Simulation summary

We ran DFT (r2SCAN) on an O atom (bonded to 3 Ga and 1 Zn; 3.37 Å from the defect) at an O vacancy holding two H (charge 0; as two H on metals; the missing O was bonded to 2 Ga and 1 Zn; nearest metals Ga at 1.7 Å, Zn at 2.0 Å, Ga at 2.0 Å, Ga at 3.1 Å and In at 3.4 Å) in amorphous In-Ga-Zn oxide (In:Ga:Zn = 1:3:2) (remark: such values missed their lab check; a learned potential made the glass) and found that its nuclear quadrupole coupling constant C_Q of ¹⁷O is -1.09 MHz and its ηQ is 0.87.
When an O atom (bonded to 2 In and 2 Ga; 2.70 Å from the defect) at interstitial H (charge -1; as a hydroxyl; nearest metals Ga at 2.5 Å, Zn at 2.6 Å, Zn at 2.7 Å, In at 2.7 Å and Zn at 2.8 Å) in a-InGaZnO4 (cooling rate 270 K/ps) is calculated with HSE06 on r2SCAN geometries (remark: such values missed their lab check; a learned potential made the glass; it may ionize in a larger cell; metals trap two of the electrons, and in HSE06 such forms are almost never as stable as charge +1; includes a lasting rearrangement of the glass), the nuclear quadrupole coupling constant C_Q of ¹⁷O is 4.42 MHz.
When an O atom (bonded to 2 In and 2 Zn; 2.89 Å from the defect) at interstitial H (charge -1; as H on metal; nearest metals In at 1.8 Å, Ga at 2.3 Å, Ga at 2.7 Å, Zn at 2.8 Å and Zn at 3.0 Å) in amorphous mixed oxide of indium, gallium and zinc in the atomic proportions 4:2:3 is calculated with HSE06 on r2SCAN geometries (remark: such values missed their lab check; a learned potential made the glass; usually not the lowest form at this charge), the nuclear quadrupole coupling constant C_Q of ¹⁷O is 2.96 MHz.
When an O atom (bonded to 1 In and 2 Ga; 1.53 Å from the defect) at an O vacancy holding one H (charge +1; as H on metal; the missing O was bonded to 1 In and 2 Ga; nearest metals Ga at 2.1 Å, Ga at 2.5 Å, In at 3.1 Å, Ga at 3.2 Å and Ga at 3.6 Å) in indium gallium oxide (amorphous, 2 In per 1 Ga) is calculated with DFT (r2SCAN) (remark: such values missed their lab check; a learned potential made the glass; the sign means little, as η is near 1), the nuclear quadrupole coupling constant C_Q of ¹⁷O is -5.00 MHz and the ηQ is 0.94.
When an O atom (bonded to 3 In and 1 Ga at 1.89 to 2.61 Å) in amorphous mixed oxide of indium, gallium and zinc in the atomic proportions 2:1:1 (undefected host, quenched structure no. 2) is calculated with HSE06 on r2SCAN geometries (remark: such values missed their lab check; a learned potential made the glass; the sign means little, as η is near 1), the nuclear quadrupole coupling constant C_Q of ¹⁷O is -2.95 MHz.
We ran HSE06 on r2SCAN geometries on an O atom (bonded to 4 In; 3.88 Å from the defect) (the higher in coupling of 2 such) at interstitial H (charge -1; as a hydroxyl; nearest metals In at 2.6 Å, In at 2.7 Å, In at 2.8 Å, In at 2.9 Å and In at 3.0 Å) in glassy In2O3 (remark: such values missed their lab check; a learned potential made the glass; metals trap two of the electrons, and in HSE06 such forms are almost never as stable as charge +1; includes a lasting rearrangement of the glass) and found that its nuclear quadrupole coupling constant C_Q of ¹⁷O is -2.20 MHz.
When an O atom (bonded to 1 In and 3 Zn; 3.73 Å from the defect) at interstitial H (charge -1; as H on metal; nearest metals Zn at 1.8 Å, In at 1.9 Å, Zn at 2.0 Å, Zn at 3.0 Å and In at 3.1 Å) in amorphous In-Zn oxide (In:Zn = 1:1) is calculated with DFT (r2SCAN) (remark: such values missed their lab check; a learned potential made the glass; it may ionize in a larger cell; usually not the lowest form at this charge; the sign means little, as η is near 1), the nuclear quadrupole coupling constant C_Q of ¹⁷O is -2.24 MHz and the ηQ is 0.96.
We ran DFT (r2SCAN) on an O atom (bonded to 1 Ga and 2 Zn; 3.12 Å from the defect) at an O vacancy holding two H (charge +2; as one H on metal and a hydroxyl; the missing O was bonded to 4 Zn; nearest metals Zn at 2.1 Å, Zn at 2.2 Å, Zn at 2.3 Å, Zn at 2.8 Å and Zn at 3.7 Å) in gallium zinc oxide (amorphous, 1 Ga per 5 Zn) (remark: such values missed their lab check; a learned potential made the glass) and found that its nuclear quadrupole coupling constant C_Q of ¹⁷O is 3.98 MHz and its ηQ is 0.56.
We ran DFT (r2SCAN) on an O atom (bonded to 1 In, 2 Ga and 1 Zn; 2.40 Å from the defect) at an O vacancy holding two H (charge +2; as one H on metal and a hydroxyl; the missing O was bonded to 1 Ga and 3 Zn; nearest metals Zn at 1.8 Å, Zn at 1.9 Å, Zn at 2.1 Å, Ga at 2.4 Å and In at 3.4 Å) in amorphous mixed oxide of indium, gallium and zinc in the atomic proportions 1:2:1 (remark: such values missed their lab check; a learned potential made the glass) and found that its nuclear quadrupole coupling constant C_Q of ¹⁷O is -3.13 MHz and its ηQ is 0.61.